At the r2SCAN meta-GGA level, NaAgCuAuS2 (space group Fddd) shows a density of 6.39 g/cm³, an energy above competing phases of 23 meV/atom and a cohesive energy of 3.35 eV/atom.